SF6 (space group C2/m) by r2SCAN+rVV10 → elastic constant C44 7.8 GPa, elastic constant C55 4.7 GPa, elastic constant C66 6.2 GPa, elastic constant C15 2.1 GPa, elastic constant C25 -1.9 GPa, elastic constant C35 -0.2 GPa
Y₄Ge₇ (space group C222₁) by r2SCAN meta-GGA → elastic constant C11 139 GPa, elastic constant C12 52.3 GPa, elastic constant C13 39.3 GPa, elastic constant C22 151 GPa, elastic constant C23 53.7 GPa, elastic constant C33 133 GPa
Cs₅FeO₄ (space group P2₁/c) by r2SCAN+U+rVV10 → elastic constant C44 5.1 GPa, elastic constant C55 9.6 GPa, elastic constant C66 13.1 GPa, elastic constant C15 1.9 GPa, elastic constant C25 1.1 GPa, elastic constant C35 -3.2 GPa
Sc2ZnAl2 (space group C2/m) by r2SCAN meta-GGA → elastic constant C46 -2.0 GPa
Cu₂NiSnS₄ (space group C2) by r2SCAN meta-GGA → elastic constant C46 -6.7 GPa
CoRh₂Se₄ (space group C2/m) by r2SCAN meta-GGA → elastic constant C46 4.4 GPa
B19 MoPt by r2SCAN meta-GGA → elastic constant C11 584 GPa, elastic constant C12 153 GPa, elastic constant C13 184 GPa, elastic constant C22 557 GPa, elastic constant C23 177 GPa, elastic constant C33 503 GPa
FeNi₂ (space group I4/mmm) by r2SCAN meta-GGA → elastic constant C11 361 GPa, elastic constant C12 84.6 GPa, elastic constant C13 162 GPa, elastic constant C33 297 GPa, elastic constant C44 127 GPa, elastic constant C66 41.1 GPa
UH₈C₁₄O₆ (space group C2/m) by r2SCAN+rVV10 (remark: elastically unstable) → elastic constant C11 19.6 GPa, elastic constant C12 12.9 GPa, elastic constant C13 19.6 GPa, elastic constant C22 215 GPa, elastic constant C23 32.0 GPa, elastic constant C33 24.9 GPa
Ta₆W (space group C2/m) by r2SCAN meta-GGA → elastic constant C44 72.5 GPa, elastic constant C55 73.1 GPa, elastic constant C66 75.5 GPa, elastic constant C15 9.9 GPa, elastic constant C25 -3.6 GPa, elastic constant C35 -3.3 GPa
K3Gd(BH4)6 (space group P21/c) by r2SCAN meta-GGA → elastic constant C44 8.1 GPa, elastic constant C55 6.4 GPa, elastic constant C66 9.2 GPa, elastic constant C15 -0.3 GPa, elastic constant C25 0.6 GPa, elastic constant C35 0.5 GPa
Fe4PtAl5 (space group P4/mmm) by r2SCAN meta-GGA → elastic constant C11 159 GPa, elastic constant C12 81.5 GPa, elastic constant C13 103 GPa, elastic constant C33 227 GPa, elastic constant C44 114 GPa, elastic constant C66 137 GPa
CaY₄Bi₅ (space group Immm) by r2SCAN+rVV10 → elastic constant C44 17.0 GPa, elastic constant C55 55.6 GPa, elastic constant C66 17.0 GPa
KNaNdNbO₅ (space group P4/nmm) by r2SCAN meta-GGA → elastic constant C11 190 GPa, elastic constant C12 39.6 GPa, elastic constant C13 47.5 GPa, elastic constant C33 115 GPa, elastic constant C44 31.8 GPa, elastic constant C66 30.5 GPa
FeVSe₄ (space group Cm) by r2SCAN+rVV10 → elastic constant C11 34.4 GPa, elastic constant C12 31.2 GPa, elastic constant C13 25.2 GPa, elastic constant C22 102 GPa, elastic constant C23 23.2 GPa, elastic constant C33 99.4 GPa
WMoO₆ (space group P2₁/c) by r2SCAN meta-GGA → elastic constant C46 -0.8 GPa
C₈H₁₂O₂ (space group P2₁) by r2SCAN+rVV10 → elastic constant C11 32.3 GPa, elastic constant C12 5.9 GPa, elastic constant C13 10.9 GPa, elastic constant C22 25.6 GPa, elastic constant C23 7.5 GPa, elastic constant C33 17.2 GPa
Al₂GeO₄F₂ (space group Pnma) by r2SCAN meta-GGA → elastic constant C11 297 GPa, elastic constant C12 74.2 GPa, elastic constant C13 110 GPa, elastic constant C22 270 GPa, elastic constant C23 74.8 GPa, elastic constant C33 230 GPa
C14H6Ag2N2NiO10 (space group P-1) by r2SCAN+rVV10 → elastic constant C11 58.5 GPa, elastic constant C12 23.2 GPa, elastic constant C13 23.8 GPa, elastic constant C22 38.4 GPa, elastic constant C23 27.4 GPa, elastic constant C33 42.1 GPa
MnPt6Zn5 (space group Cmmm) by r2SCAN meta-GGA → elastic constant C11 273 GPa, elastic constant C12 151 GPa, elastic constant C13 166 GPa, elastic constant C22 271 GPa, elastic constant C23 166 GPa, elastic constant C33 232 GPa
BaSrSn2 (space group Pmc21) by r2SCAN meta-GGA → elastic constant C11 67.9 GPa, elastic constant C12 19.0 GPa, elastic constant C13 19.7 GPa, elastic constant C22 54.2 GPa, elastic constant C23 21.6 GPa, elastic constant C33 59.6 GPa
Hf₂Pd₃Ag (space group P4mm) by r2SCAN meta-GGA → elastic constant C11 214 GPa, elastic constant C12 153 GPa, elastic constant C13 117 GPa, elastic constant C33 259 GPa, elastic constant C44 67.3 GPa, elastic constant C66 106 GPa
CuIn₂F₈ (space group C2/m) by r2SCAN meta-GGA → elastic constant C11 237 GPa, elastic constant C12 54.5 GPa, elastic constant C13 77.8 GPa, elastic constant C22 184 GPa, elastic constant C23 29.1 GPa, elastic constant C33 67.9 GPa
Y₃Ir₈B₆ (space group Fmmm) by r2SCAN meta-GGA → elastic constant C44 118 GPa, elastic constant C55 116 GPa, elastic constant C66 134 GPa